First-principles data

Task: estimate the DFT-r2SCAN result for HfCuGeP (P4/nmm).
Answer: theoretical density 9.33 g/cm^3, decomposition energy (negative if stable) 58 meV per atom, cohesive energy of the solid 5.04 eV/atom and DOS at E_F 0.11 per eV per atom

Task: estimate the r2SCAN+D4 result for orthorhombic TiO3H2 (Amm2).
Answer: theoretical density 3.14 g/cm^3 and decomposition energy (negative if stable) 58 meV per atom

Task: estimate the r2SCAN+D4 result for triclinic Ga4N2H5Cl9 (P1).
Answer: theoretical density 2.64 g/cm^3 and decomposition energy (negative if stable) 21 meV per atom

Task: estimate the DFT-r2SCAN result for Na2UO4 (Pbam).
Answer: theoretical density 5.97 g/cm^3
Measurements on Na2UO4 (phase not stated) find a density of 5.51 g/cm³.

Q: What does r2SCAN+rVV10 give for hexagonal VTl3O4 (P63)?
A: The theoretical density is 7.81 g/cm^3 and the cohesive energy of the solid is 4.61 eV/atom.

Task: estimate the DFT-r2SCAN result for orthorhombic AgNO2 (Imm2).
Answer: theoretical density 4.76 g/cm^3, decomposition energy (negative if stable) 102 meV per atom and cohesive energy of the solid 3.49 eV/atom
Experimentally, AgNO2 (Imm2) has a density of 4.453 g/cm³ (orthorhombic, 299 K).

Q: What does DFT-r2SCAN give for orthorhombic Nb2O3BrCl3 (Pna21) (ISPIN = 1)?
A: The theoretical density is 3.21 g/cm^3 and the cohesive energy of the solid is 5.07 eV/atom.

Q: What does DFT-r2SCAN give for cubic Os2Zr (Fd-3m)?
A: The theoretical density is 15.57 g/cm^3, the decomposition energy (negative if stable) is 58 meV per atom, the cohesive energy of the solid is 7.68 eV/atom and the DOS at E_F is 0.91 per eV per atom.

Q: What does DFT-r2SCAN give for trigonal Sn3CuMg5 (P3m1)?
A: The theoretical density is 4.09 g/cm^3, the decomposition energy (negative if stable) is 112 meV per atom, the cohesive energy of the solid is 2.59 eV/atom and the DOS at E_F is 0.25 per eV per atom.

Q: What does r2SCAN+U give for orthorhombic MoCrLi2O4 (Imma)?
A: The theoretical density is 4.93 g/cm^3 and the decomposition energy (negative if stable) is 18 meV per atom.

Q: What does DFT-r2SCAN give for tetragonal MoHf2Ge2 (P4/mbm)?
A: The theoretical density is 11.47 g/cm^3, the cohesive energy of the solid is 5.92 eV/atom and the DOS at E_F is 0.26 per eV per atom.

Q: What does DFT-r2SCAN give for tetragonal Sn2Pb5Hg (P4/mmm)?
A: The theoretical density is 10.39 g/cm^3, the decomposition energy (negative if stable) is 74 meV per atom, the cohesive energy of the solid is 2.56 eV/atom and the DOS at E_F is 0.55 per eV per atom.

Q: What does DFT-r2SCAN give for triclinic CrRb3N3 (P-1)?
A: The theoretical density is 3.76 g/cm^3, the decomposition energy (negative if stable) is 6 meV per atom and the cohesive energy of the solid is 3.23 eV/atom.

Task: estimate the DFT-r2SCAN result for trigonal NiNa2F6 (P321).
Answer: theoretical density 3.10 g/cm^3, decomposition energy (negative if stable) -125 meV per atom and cohesive energy of the solid 3.74 eV/atom

Q: What does r2SCAN+rVV10 give for TlFe3Te3 (P63/m)?
A: The theoretical density is 7.94 g/cm^3 and the cohesive energy of the solid is 3.59 eV/atom.

Task: estimate the r2SCAN+rVV10 result for tetragonal CaBaGe (P4/nmm).
Answer: theoretical density 4.13 g/cm^3, decomposition energy (negative if stable) -35 meV per atom and cohesive energy of the solid 3.57 eV/atom